DFT results

According to SevenNet-l3i5 (machine-learned potential), hafnium chromium aluminum carbide (HfCr3Al2C2) (P3m1, #156) has a bulk modulus of 165 GPa. According to MS-PBEl, Ca2ScO3F (P4/nmm, #129) (cell parameters taken from Sr2ScO3F) has a calculated smallest direct gap of 3.747 eV. According to r2SCAN, GaSc2B2P4N (Imm2) has a formation energy of -0.66 eV/atom. At the BEEF-vdW level, molybdenum iridium nickel silicide (Mo3Ir2NiSi3) (P3m1, #156) (cell parameters taken from Mo3Co2NiSi3) shows a density of states within about 0.2 eV of the Fermi level of 0.561 states/eV per atom. According to LDA, H2InCl5 (P1, #1) (remark: doubtful: it includes the strain energy of another functional's geometry) has a formation energy of -0.93 eV/atom. According to r2SCAN, the Li-Nb-Rh-Ga compound LiNbRhGa (F-43m, #216) has a bulk modulus of 165 GPa. According to r2SCAN, Mg4Rh2PtAu (R-3m) (+0.5% biaxial strain in the (0001) plane) has a strain normal to the (0001) plane of -0.274 %. According to PBEsol, palladium platinum mercury oxide (Pd2PtHg2O8) (C2/m, #12) has an onset of strong absorption (10 per μm) of 1.390 eV, a reflectance at 589 nm of 31.51 %, a refractive index at 589 nm of 3.235, an extinction coefficient at 589 nm of 0.978 and a refractive index at 193 nm of 1.028. According to r2SCAN, Pb4N2HCl (R-3m, #166) has a formation energy of 0.16 eV/atom. At the SevenNet-0 (machine-learned potential) level, InYSe2 (Cmme) shows an elastic Debye temperature of 162.0 K. According to PET-MAD-S 1.6+D3(BJ) (machine-learned potential), C14H24Pb2 (C2/m, #12) has a formation energy of 0.08 eV/atom. According to PET-OMat-S (machine-learned potential), zinc indium aluminum telluride (Zn3InAlTe6) (R3, #146) has a bulk modulus of 29 GPa. At the rev-vdW-DF2 level, ordered Sn0.5Si0.5C (Pmm2, #25) shows a formation energy of 0.77 eV/atom. At the rev-vdW-DF2 level, rhombohedral graphite (C) (R-3m) (+2.4% uniaxial strain along [1-100]) shows an energy relative to the unstrained cell of 15.36 meV/atom and a uniaxial stress, positive in tension of 23.27 GPa. According to HSE06, body-centered tetragonal niobium dioxide (I41/a, #88) ((001)-plane biaxial strain: -1%) has a strain normal to the (001) plane of 0.929 %. At the MACE-MPA-0 (machine-learned potential) level, Re3TiS4Te4 (R3m, #160) (remark: without LO-TO splitting) shows a highest zone-center phonon of 394 cm-1. At the SevenNet-l3i5 (machine-learned potential) level, the Sc-Rh-Sn-Al compound ScRhSnAl4 (P4/mmm, #123) ((100)-plane biaxial strain: +0.5%) shows an energy relative to the unstrained cell of 0.490 meV/atom and a mean in-plane stress, positive in tension of 0.832 GPa. According to LDA, the Zr-Mn-Pd compound ZrMnPd6 (P4/mmm, #123) has a density of states within about 0.2 eV of the Fermi level of 0.643 states/eV per atom, a spin polarisation near the Fermi level of 22.34 %, a shear modulus (Hill average) of 82.45 GPa, a Young's modulus (Hill average) of 218.3 GPa, an elastic constant C11 of 273.2 GPa and an elastic constant C12 of 170.4 GPa. According to PBEsol+U, SrEu3Mg4 (P4/mmm) has a volume of 33.4 Å³/atom. According to WC, the V-Pd compound VPd3 (P63/mmc, #194) has a density of states within about 0.2 eV of the Fermi level of 0.914 states/eV per atom and a largest spin moment on one atom of 1.136 μB. According to PBEsol, ordered Na2CuP0.5Sb0.5 (Amm2, #38) (remark: without LO-TO splitting) has a highest zone-center phonon of 359 cm-1. At the HSE06 level, Ga2GeO5 (Pnnm) shows a calculated smallest direct gap of 4.409 eV. According to r²SCAN+D4, Al2SeSCl2 (Pm, #6) (ε_[010] = -2.4%, uniaxial) has an electron effective mass of 0.47 m_e. According to HSE06, strontium copper palladium phosphide (Sr2CuPd3P4) (P-4m2, #115) (remark: doubtful: it includes the strain energy of another functional's geometry) has a formation energy of -0.79 eV/atom. At the r2SCAN level, copper mercury indium sulfide (CuHg2InS4) (Cm, #8) shows a calculated band gap of 0.00 eV. According to PET-OMat-S (machine-learned potential), the Nb-Fe-Rh compound Nb6FeRh (Pm-3, #200) has a lowest optical phonon at the zone centre (negative if imaginary) of 121.3 cm⁻¹. According to PBEsol, tungsten titanium silicide (WTiSi2) (Pmn21, #31) has a volume of 14.3 Å³/atom. According to PBEsol, ordered Mg0.5Cd0.25Zn0.25Te (I-42m, #121) ((001)-plane biaxial strain: -2%) has a volume of 31.7 Å³/atom. According to HSE06, zirconium cobalt arsenide (Zr2CoAs2) (P63/mmc, #194) (remark: doubtful) has a spin polarisation near the Fermi level of -27.54 %. According to r2SCAN, the Ti-Zn-Pb compound Ti5ZnPb2 (I4/mmm, #139) has a density of states within about 0.2 eV of the Fermi level of 1.128 states/eV per atom. At the PBEsol level, Sn3Hg3Se2Te4 (Cm, #8) shows a volume of 27.3 Å³/atom. At the DD-RSH-CAM level, carbon dioxide-III (Cmce, #64) ((010)-plane biaxial strain: +1.5%) shows a calculated band gap of 12.46 eV.